DFT results

Task: estimate the r2SCAN meta-GGA result for the Ni vacancy on Al-terminated D513 Ni2Al3(0001) (ideal cut, lowest-energy termination) (remark: not checked against measurements; this ideal face wouldn't be stable in equilibrium).
Answer: harmonic TST rate prefactor ν$_0$ 220 THz and magnitude of the imaginary barrier frequency 3.7 THz

Task: estimate the r2SCAN meta-GGA result for the Pt vacancy on Al/Pt-terminated fluorite PtAl2(110) (bulk-truncated surface) (remark: not checked against measurements; a lower path may exist; may not be converged with the cell's size; this ideal face wouldn't be stable in equilibrium).
Answer: hop-rate prefactor along [$\bar{1}$10] (Vineyard, harmonic approximation) 11 THz and modulus of the imaginary normal-mode frequency at the saddle-point configuration, jump along [$\bar{1}$10] 1.1 THz

Q: What does r2SCAN meta-GGA give for the Si-site vacancy at the Ru/Si-terminated surface of the CsCl-type RuSi(211) slab (bulk-truncated surface) (remark: not checked against measurements; this ideal face wouldn't be stable in equilibrium)?
A: The hop-rate prefactor along [01$\bar{1}$] (Vineyard, harmonic approximation) is 7.2 THz and the modulus of the imaginary normal-mode frequency at the saddle-point configuration, jump along [01$\bar{1}$] is 4.2 THz.

Q: What does r2SCAN meta-GGA give for the Ta vacancy on Al/Ta-terminated D022 Al3Ta(112) (bulk-truncated surface) (remark: not checked against measurements; uses lower magnetic states in which it wasn't relaxed)?
A: The hop-rate prefactor along [11$\bar{1}$] (Vineyard, harmonic approximation) is 1400 THz and the modulus of the imaginary normal-mode frequency at the saddle-point configuration, jump along [11$\bar{1}$] is 1.6 THz.

Task: estimate the r2SCAN meta-GGA result for the Sc atom adsorbed on the mixed Sc–Si termination of CrB-type ScSi(010) (lowest-energy termination, no surface reconstruction) (remark: not checked against measurements; uses lower magnetic states in which it wasn't relaxed).
Answer: hop-rate prefactor along [001] (Vineyard, harmonic approximation) 4.0 THz and modulus of the imaginary normal-mode frequency at the saddle-point configuration, jump along [001] 0.4 THz

Task: estimate the r2SCAN meta-GGA result for the Sc adatom on Al-terminated L12 Al3Sc(210) (lowest-energy termination, no surface reconstruction) (remark: not checked against measurements; a lower path may exist; uses lower magnetic states in which it wasn't relaxed; this ideal face wouldn't be stable in equilibrium).
Answer: attempt frequency ν$_0$ (Vineyard) across [001] 30 THz and abs(ν‡), imaginary mode at the transition state, across [001] 1.8 THz

Q: What does r2SCAN meta-GGA give for Zr(ads) on the CrB-type ZrSi(111) surface (Si/Zr termination) (lowest-energy termination, no surface reconstruction) (remark: not checked against measurements; uses lower magnetic states in which it wasn't relaxed; the path runs obliquely to this direction)?
A: The attempt frequency ν$_0$ (Vineyard) across [1$\bar{1}$0] is 33 THz and the abs(ν‡), imaginary mode at the transition state, across [1$\bar{1}$0] is 1.8 THz.

Task: estimate the r2SCAN meta-GGA result for an adsorbed Pd atom on Pd-terminated Pd$_2$Si(11$\bar{2}$0) (Fe$_2$P structure) (lowest-energy termination, no surface reconstruction) (remark: not checked against measurements; the vibrations may not be converged with the k-points; a lower path may exist; this ideal face wouldn't be stable in equilibrium; the crystal distorts easily, so it may depend on the cell; may be far off, as the crystal is nearly unstable; an unusually small prefactor, for which the harmonic approximation is untested).
Answer: attempt frequency ν$_0$ (Vineyard) across [001] 0.041 THz

Q: What does r2SCAN meta-GGA give for the Cu vacancy on Al-terminated C2/m CuAl(11-1) (top atoms shifted to the lowest form found in the cut's own cell, cell with β = 125°) (remark: not checked against measurements; its lowest form is Al vacancy plus Al on Cu's site; a lower path may exist; this form of the face wouldn't be stable in equilibrium)?
A: The attempt frequency ν$_0$ (Vineyard) across [1$\bar{1}$0] is 27 THz and the abs(ν‡), imaginary mode at the transition state, across [1$\bar{1}$0] is 1.0 THz.

Task: estimate the r2SCAN meta-GGA result for the Si-site vacancy at the Hf/Si-terminated surface of the CuAl$_2$-type Hf$_2$Si(101) slab (lowest-energy termination, no surface reconstruction) (remark: not checked against measurements; uses lower magnetic states in which it wasn't relaxed; this ideal face wouldn't be stable in equilibrium).
Answer: hop-rate prefactor along [$\bar{1}$$\bar{1}$1] (Vineyard, harmonic approximation) 49 THz and modulus of the imaginary normal-mode frequency at the saddle-point configuration, jump along [$\bar{1}$$\bar{1}$1] 1.9 THz

Q: What does r2SCAN meta-GGA give for the Lu adatom on Al/Lu-terminated C15 Al2Lu(110) (ideal cut, lowest-energy termination) (remark: not checked against measurements; its lowest form is Lu on Al's site plus Al adatom; a lower path may exist; uses lower magnetic states in which it wasn't relaxed; a lower electronic state may exist; this ideal face wouldn't be stable in equilibrium)?
A: The attempt frequency ν$_0$ (Vineyard) across [$\bar{1}$10] is 12 THz and the abs(ν‡), imaginary mode at the transition state, across [$\bar{1}$10] is 1.3 THz.

Q: What does r2SCAN meta-GGA give for the Al vacancy on Al/Rh-terminated CsCl-type RhAl(110) (ideal cut) (remark: not checked against measurements)?
A: The hop-rate prefactor along [001] (Vineyard, harmonic approximation) is 7.3 THz and the modulus of the imaginary normal-mode frequency at the saddle-point configuration, jump along [001] is 3.8 THz.

Q: What does r2SCAN meta-GGA give for the Al monovacancy on the Ca termination of C15-type Al$_2$Ca(311) (lowest-energy termination, no surface reconstruction) (remark: not checked against measurements; this ideal face wouldn't be stable in equilibrium)?
A: The hop-rate prefactor along [0$\bar{1}$1] (Vineyard, harmonic approximation) is 53 THz and the modulus of the imaginary normal-mode frequency at the saddle-point configuration, jump along [0$\bar{1}$1] is 3.8 THz.

Task: estimate the r2SCAN meta-GGA result for the lutetium vacancy on the (100) surface of AuCu3-type Al$_3$Lu with mixed Al/Lu termination (lowest-energy termination, no surface reconstruction) (remark: not checked against measurements; uses lower magnetic states in which it wasn't relaxed; an unusually large prefactor, for which the harmonic approximation is untested).
Answer: harmonic TST rate prefactor ν$_0$ 1800 THz

Task: estimate the r2SCAN meta-GGA result for the lithium adatom on the aluminum/lithium-terminated (111) face of L1_2-ordered Al$_3$Li (terminating atoms displaced, lowest energy found at the periodicity of the truncated bulk) (remark: not checked against measurements; this form of the face wouldn't be stable in equilibrium).
Answer: attempt frequency ν$_0$ (Vineyard) across [10$\bar{1}$] 9.9 THz and abs(ν‡), imaginary mode at the transition state, across [10$\bar{1}$] 2.2 THz

Q: What does r2SCAN meta-GGA give for the Si adatom on Si-terminated ThSi2-type LaSi2(101) (top atoms shifted to the lowest form found in the cut's own cell) (remark: not checked against measurements; a lower path may exist)?
A: The attempt frequency ν$_0$ (Vineyard) across [010] is 46 THz and the abs(ν‡), imaginary mode at the transition state, across [010] is 4.0 THz.

Task: estimate the r2SCAN meta-GGA result for the Ta-site vacancy at the Si/Ta-terminated surface of the CuAl$_2$-type Ta$_2$Si(101) slab (lowest-energy termination, no surface reconstruction) (remark: not checked against measurements; uses lower magnetic states in which it wasn't relaxed; this ideal face wouldn't be stable in equilibrium).
Answer: hop-rate prefactor along [$\bar{1}$$\bar{1}$1] (Vineyard, harmonic approximation) 8.0 THz and modulus of the imaginary normal-mode frequency at the saddle-point configuration, jump along [$\bar{1}$$\bar{1}$1] 0.5 THz

Q: What does r2SCAN meta-GGA give for an isolated Ir adatom on an (331)-oriented fcc Ir surface (bulk-truncated surface) (remark: not checked against measurements; may include the magnetism of the slab's underside; uses lower magnetic states in which it wasn't relaxed)?
A: The attempt frequency ν$_0$ (Vineyard) across [$\bar{1}$10] is 2.0 THz and the abs(ν‡), imaginary mode at the transition state, across [$\bar{1}$10] is 1.8 THz.

Task: estimate the r2SCAN meta-GGA result for an isolated Cu adatom on an (110)-oriented fcc Cu surface (bulk-truncated surface) (remark: not checked against measurements).
Answer: hop-rate prefactor along [$\bar{1}$10] (Vineyard, harmonic approximation) 3.6 THz and modulus of the imaginary normal-mode frequency at the saddle-point configuration, jump along [$\bar{1}$10] 1.9 THz

Q: What does r2SCAN meta-GGA give for the hafnium vacancy on the Hf/Si-terminated (110) face of HfSi in the FeB structure (bulk-truncated surface) (remark: not checked against measurements; another, rearranged cut of this plane is lower; this ideal face wouldn't be stable in equilibrium)?
A: The hop-rate prefactor along [001] (Vineyard, harmonic approximation) is 62 THz and the modulus of the imaginary normal-mode frequency at the saddle-point configuration, jump along [001] is 1.8 THz.

Task: estimate the r2SCAN meta-GGA result for Pd-Al divacancy in Pd2Al3 (P-3m1) (remark: not checked against measurements; a lower path may exist; an unusually large prefactor, for which the harmonic approximation is untested).
Answer: Vineyard prefactor of the jump rate, c-axis hop 2200 THz

Q: What does r2SCAN meta-GGA give for the Ni vacancy on MnP-structured NiSi(101) with Si termination (terminating atoms displaced, lowest energy found at the periodicity of the truncated bulk) (remark: not checked against measurements; a lower path may exist; may depend on the cell's size; this form of the face wouldn't be stable in equilibrium)?
A: The attempt frequency ν$_0$ (Vineyard) across [010] is 150 THz and the abs(ν‡), imaginary mode at the transition state, across [010] is 2.9 THz.

Task: estimate the r2SCAN meta-GGA result for the Al adatom on Al/Au-terminated fluorite AuAl2(110) (ideal cut) (remark: not checked against measurements; this ideal face wouldn't be stable in equilibrium).
Answer: hop-rate prefactor along [$\bar{1}$10] (Vineyard, harmonic approximation) 310 THz and modulus of the imaginary normal-mode frequency at the saddle-point configuration, jump along [$\bar{1}$10] 2.1 THz

Task: estimate the r2SCAN meta-GGA result for the Hf adatom on the Al-terminated (112) surface of tetragonal Al$_3$Hf (Strukturbericht D0_22) (terminating atoms displaced, lowest energy found at the periodicity of the truncated bulk) (remark: not checked against measurements; its lowest form is Hf on Al's site plus Al adatom; a lower path may exist; no saddle was resolved above the path's highest minimum; the saddle point is unconfirmed; uses lower magnetic states in which it wasn't relaxed).
Answer: attempt frequency ν$_0$ (Vineyard) across [11$\bar{1}$] 17 THz and abs(ν‡), imaginary mode at the transition state, across [11$\bar{1}$] 0.7 THz